First-principles data

a-Si:H (10% H, H₁₂Si₁₀₈ cell), reaction Si-H + H2S → Si-SH + H2 of one molecule with one Si-H bond, at one typical 1.49 Å bond, attacked Si bonded to 1 H and 3 Si, leaving H bonded to 1 Si
functional: r2SCAN+rVV10
remark: not checked against measurements; a learned potential made the glass; other bonds change too; some cells of the glass have a lower form
energy of the molecular precursor state relative to the gas-phase molecule plus the empty glass: 1.46 eV

vitreous Nb₂O₅, reaction Nb-O + CH3OH → Nb-OCH3 + H-O of one molecule with one Nb-O bond, one bond selected for low ETS, r = 2.05 Å, CN(attacked Nb) = 6 O, CN(leaving O) = 2 Nb, θ(Nb–O–Nb) = 135°
functional: rev-vdW-DF2 on r2SCAN+rVV10 geometries
remark: not checked against measurements; a learned potential made the glass; the search is unsure in glasses with a metal
energy of the molecular precursor state relative to the gas-phase molecule plus the empty glass: -0.68 eV

amorphous Zr2Al2O7, reaction Zr-O + NH3 → Zr-NH2 + H-O of one molecule with one Zr-O bond, at one 2.03 Å bond picked for a low transition state and for a low product, with the attacked Zr bonded to 7 O, and the leaving O to 1 Al and 2 Zr at angles of 104° and 129° to the bond
functional: rev-vdW-DF2 on r2SCAN+rVV10 geometries
remark: not checked against measurements; a learned potential made the glass; other bonds change too; the search is unsure in glasses with a metal
energy of the molecular precursor state relative to the gas-phase molecule plus the empty glass: -0.11 eV

vitreous MgSiO₃, reaction Si-O + H2 → Si-H + H-O of one molecule with one Si-O bond, at a representative 1.68 Å Si–O bond, with the attacked Si coordinated by 4 O, and the leaving O by 2 Si and 1 Mg at 90° and 154° to that bond
functional: PBE0-D3(BJ) on r2SCAN+rVV10 geometries
remark: not checked against measurements; a learned potential made the glass; the search is unsure in glasses with a metal
energy of the molecular precursor state relative to the gas-phase molecule plus the empty glass: -0.12 eV

amorphous SiOC (9 at.% C, no H, modeled as Si₄₂C₁₀O₆₄), reaction Si-C + HCl → Si-Cl + H-C of one molecule with one Si-C bond, scissile bond 1.88 Å, one site picked for a low-lying TS, Si reaction center bound to 2 O and 2 C, departing C bound to 4 Si at 87°, 109° and 139° from the scissile bond
functional: rev-vdW-DF2 on r2SCAN+rVV10 geometries
remark: not checked against measurements; the glass is a bond-switching model
energy of the molecular precursor state relative to the gas-phase molecule plus the empty glass: -0.41 eV

vitreous Y₂Si₂O₇, reaction Si-O + HF → Si-F + H-O of one molecule with one Si-O bond, one representative site, d(Si–O) = 1.64 Å, ∠Si–O–Si = 134°, attacked Si bound to 4 O, leaving O to 2 Si
functional: PBE0-D3(BJ) on r2SCAN+rVV10 geometries
remark: not checked against measurements; a learned potential made the glass; other bonds change too; the search is unsure in glasses with a metal
energy of the molecular precursor state relative to the gas-phase molecule plus the empty glass: 1.04 eV

a-SiOₓ (x = 1.75, Si₄₀O₇₀ model), reaction Si-Si + HCl → Si-Cl + H-Si of one molecule with one Si-Si bond, one typical bond, r = 2.29 Å, attacked Si with CN_O = 3 and CN_Si = 1, leaving Si with CN_O = 3 and CN_Si = 1, leaving-atom angles to the bond 108°/109°/111°
functional: r2SCAN on r2SCAN+rVV10 geometries
remark: not checked against measurements; the glass is a bond-switching model
energy of the molecular precursor state relative to the gas-phase molecule plus the empty glass: -0.19 eV

Si₄₀C₄₄H₆₀ model of a-SiC:H at 42 at% H, reaction Si-H + H2S → Si-SH + H2 of one molecule with one Si-H bond, one representative scissile bond of 1.49 Å, first coordination shells: 2 H and 2 C around the attacked Si, 1 Si around the leaving H
functional: r2SCAN+rVV10
remark: not checked against measurements; the glass is a bond-switching model
energy of the molecular precursor state relative to the gas-phase molecule plus the empty glass: 0.30 eV

vitreous Ga₂O₃, reaction Ga-O + H2 → Ga-H + H-O of one molecule with one Ga-O bond, for one representative 1.84 Å Ga–O bond, attacked Ga coordinated by 5 O, leaving O by 3 Ga, at 99° and 129° to the breaking bond
functional: PBE0-D3(BJ) on r2SCAN+rVV10 geometries
remark: not checked against measurements; a learned potential made the glass; the search is unsure in glasses with a metal
energy of the molecular precursor state relative to the gas-phase molecule plus the empty glass: 0.01 eV

amorphous HfSiO4, reaction Si-O + H2S → Si-SH + H-O of one molecule with one Si-O bond, at one 1.62 Å bond picked as typical, with the attacked Si bonded to 4 O, and the leaving O to 2 Si at an angle of 138° to the bond
functional: r2SCAN+rVV10
remark: not checked against measurements; a learned potential made the glass; the search is unsure in glasses with a metal
energy of the molecular precursor state relative to the gas-phase molecule plus the empty glass: -0.01 eV

vitreous CaMgSi₂O₆, reaction Ca-O + NH3 → Ca-NH2 + H-O of one molecule with one Ca-O bond, one representative bond (d = 2.36 Å), attacked Ca with 6 O neighbours, leaving O with 1 Si, 1 Mg and 1 Ca neighbours at 104° and 129° to the bond
functional: PBE0-D3(BJ) on r2SCAN+rVV10 geometries
remark: not checked against measurements; a learned potential made the glass; other bonds change too; the search is unsure in glasses with a metal
energy of the molecular precursor state relative to the gas-phase molecule plus the empty glass: -0.51 eV

vitreous ZnSnO₃, reaction Sn-O + HF → Sn-F + H-O of one molecule with one Sn-O bond, one bond selected for low ETS, r = 2.05 Å, CN(attacked Sn) = 6 O, CN(leaving O) = 3 Sn, θ(Sn–O–Sn) = 109° and 144° relative to the bond
functional: PBE0-D3(BJ) on r2SCAN+rVV10 geometries
remark: not checked against measurements; a learned potential made the glass; the search is unsure in glasses with a metal; the energy may include a settling of the glass
energy of the molecular precursor state relative to the gas-phase molecule plus the empty glass: -0.13 eV

vitreous GeO₂, reaction Ge-O + CH3OH → Ge-OCH3 + H-O of one molecule with one Ge-O bond, one representative site, d(Ge–O) = 1.74 Å, ∠Ge–O–Ge = 126°, attacked Ge bound to 4 O, leaving O to 2 Ge
functional: rev-vdW-DF2 on r2SCAN+rVV10 geometries
remark: not checked against measurements; a learned potential made the glass; other bonds change too
energy of the molecular precursor state relative to the gas-phase molecule plus the empty glass: -0.42 eV

amorphous Si₃₀B₈O₇₂ (borosilicate glass, 4 B : 15 Si), reaction Si-O + HCl → Si-Cl + H-O of one molecule with one Si-O bond, one bond selected for low ETS, r = 1.62 Å, CN(attacked Si) = 4 O, CN(leaving O) = 2 Si, θ(Si–O–Si) = 127°
functional: rev-vdW-DF2 on r2SCAN+rVV10 geometries
remark: not checked against measurements; the glass is a bond-switching model
energy of the molecular precursor state relative to the gas-phase molecule plus the empty glass: -0.43 eV

vitreous WO₃, reaction W-O + H2O → W-OH + H-O of one molecule with one W-O bond, representative 1.69 Å W–O bond, attacked W with 5 O neighbours, leaving O with 1 W neighbours
functional: PBE0-D3(BJ) on r2SCAN+rVV10 geometries
remark: not checked against measurements; a learned potential made the glass; its cells are open ones, with large voids; the search is unsure in glasses with a metal
energy of the molecular precursor state relative to the gas-phase molecule plus the empty glass: -0.55 eV

borophosphosilicate glass with three B and two P to 14 Si (modelled as Si28B6P4O75), reaction Si-O + HCl → Si-Cl + H-O of one molecule with one Si-O bond, at one 1.62 Å bond picked for a low transition state, with the attacked Si bonded to 4 O, and the leaving O to 2 Si at an angle of 137° to the bond
functional: r2SCAN on r2SCAN+rVV10 geometries
remark: not checked against measurements; the glass is a bond-switching model
energy of the molecular precursor state relative to the gas-phase molecule plus the empty glass: -0.33 eV